DFT results

BePb3S4 (C2/m) was studied in DFT (r2SCAN), where its transverse speed of sound in a polycrystal equals 1.666 km/s and its elastic Debye temperature equals 185.6 K.
BaZnAg2Ga (I4mm, no. 107) was studied in DFT (PBEsol), where its transverse speed of sound in a polycrystal equals 1.415 km/s and its elastic Debye temperature equals 168.6 K.
Na2InBiIBr5 (P1) was studied in DFT (PBEsol), where its transverse speed of sound in a polycrystal equals 1.051 km/s and its elastic Debye temperature equals 108.3 K.
Within DFT (PBEsol), GaAlAsSb (Pmc21) is found to have a transverse speed of sound in a polycrystal of 2.664 km/s and an elastic Debye temperature of 299.0 K.
Within DFT (PBEsol), Ra2SrCaBr8 (C2/m, no. 12) is found to have a transverse speed of sound in a polycrystal of 1.192 km/s and an elastic Debye temperature of 122.8 K.
Within DFT (r2SCAN), TbRu2B2 (I4/mmm, no. 139) is found to have a transverse speed of sound in a polycrystal of 2.472 km/s and an elastic Debye temperature of 335.9 K.
Within hybrid DFT (HSE06), In2Al2PSb3 (P-4m2, no. 115) is found to have a transverse speed of sound in a polycrystal of 2.540 km/s and an elastic Debye temperature of 271.6 K.
Within PET-OMat-S+D3(BJ) (machine-learned potential), Mg2ZnCd3S2Se4 (P1, no. 1) is found to have a transverse speed of sound in a polycrystal of 1.906 km/s and an elastic Debye temperature of 217.3 K.
VNO (P21/c) was studied in DFT (PBEsol), where its transverse speed of sound in a polycrystal equals 4.811 km/s and its elastic Debye temperature equals 775.4 K.
Within revPBE0, Rb3K2AgBiSb (R3m, no. 160) is found to have a transverse speed of sound in a polycrystal of 1.283 km/s and an elastic Debye temperature of 122.0 K.
YPb2NbO6 (C2/m) was studied in DFT (PBEsol), where its transverse speed of sound in a polycrystal equals 2.503 km/s and its elastic Debye temperature equals 345.9 K.
CsGaSe2 (C2/c, no. 15) was studied in DFT (PBEsol), where its transverse speed of sound in a polycrystal equals 1.236 km/s and its elastic Debye temperature equals 127.6 K.
Within PET-OMAD-S (machine-learned potential), CdHgZnSe3 (Cm, no. 8) is found to have a transverse speed of sound in a polycrystal of 1.654 km/s and an elastic Debye temperature of 186.1 K.
Within SevenNet-0 (machine-learned potential), CuAgCoBr4 (I-4, no. 82) is found to have a transverse speed of sound in a polycrystal of 1.081 km/s and an elastic Debye temperature of 117.5 K.
Within DFT (PBEsol), Li4Si2SeS5 (P1) is found to have a transverse speed of sound in a polycrystal of 2.597 km/s and an elastic Debye temperature of 320.1 K.
Within hybrid DFT (HSE06), MoRh2Zn (Pmmm, no. 47) is found to have a transverse speed of sound in a polycrystal of 3.139 km/s and an elastic Debye temperature of 433.6 K.
Cu3AsSeS3 (R3m) was studied in PET-OMat-S (machine-learned potential), where its transverse speed of sound in a polycrystal equals 2.222 km/s and its elastic Debye temperature equals 276.4 K.
CdHgZn2TeSe3 (Cm, no. 8) was studied in DFT (PBEsol), where its transverse speed of sound in a polycrystal equals 1.747 km/s and its elastic Debye temperature equals 195.4 K.
Within HISS, Ba2C2Te (C2/m, no. 12) is found to have a transverse speed of sound in a polycrystal of 1.627 km/s and an elastic Debye temperature of 173.3 K.
Within hybrid DFT (HSE06), Cr8AlIn (P-1, no. 2) (remark: not the ground state; doubtful) is found to have a transverse speed of sound in a polycrystal of 4.211 km/s and an elastic Debye temperature of 603.6 K.
Cd2Hg2ZnS5 (Cm, no. 8) was studied in DFT (PBEsol), where its transverse speed of sound in a polycrystal equals 1.795 km/s and its elastic Debye temperature equals 209.5 K.
WPd2 (Immm, no. 71) was studied in DFT (PBEsol), where its transverse speed of sound in a polycrystal equals 2.851 km/s and its elastic Debye temperature equals 388.1 K.
Pb2Sn2TeS2Se (Cm, no. 8) was studied in DFT (PBEsol), where its transverse speed of sound in a polycrystal equals 2.055 km/s and its elastic Debye temperature equals 226.7 K.
Sr2Sb2O2S3 (C2/m, no. 12) was studied in BEEF-vdW, where its transverse speed of sound in a polycrystal equals 2.101 km/s and its elastic Debye temperature equals 246.4 K.
Within DFT (PBEsol), V2BC (Amm2, no. 38) is found to have a transverse speed of sound in a polycrystal of 6.085 km/s and an elastic Debye temperature of 984.1 K.
Within MACE-MPA-0 (machine-learned potential), Y3LuO8 (Cm, no. 8) is found to have a transverse speed of sound in a polycrystal of 3.027 km/s and an elastic Debye temperature of 430.3 K.
Within hybrid DFT (HSE06), YSc3C2 (R-3m, no. 166) is found to have a transverse speed of sound in a polycrystal of 3.801 km/s and an elastic Debye temperature of 470.7 K.
Within DFT (PBEsol), GaAlP2 (P2/m, no. 10) is found to have a transverse speed of sound in a polycrystal of 3.825 km/s and an elastic Debye temperature of 461.1 K.
Gd3CsNa2S6 (C2/m, no. 12) was studied in DFT (r2SCAN), where its transverse speed of sound in a polycrystal equals 2.336 km/s and its elastic Debye temperature equals 259.8 K.
Within PET-OMat-S (machine-learned potential), Zn2Ga2Sn2BiSb5 (C2, no. 5) is found to have a transverse speed of sound in a polycrystal of 1.900 km/s and an elastic Debye temperature of 197.5 K.
Within DFT (r2SCAN), Mn2CoPt9 (P-3m1, no. 164) (remark: not the ground state) is found to have a transverse speed of sound in a polycrystal of 2.196 km/s and an elastic Debye temperature of 298.7 K.
Within DFT (PBEsol), Mo3Cu (Cmmm, no. 65) is found to have a transverse speed of sound in a polycrystal of 2.970 km/s and an elastic Debye temperature of 407.1 K.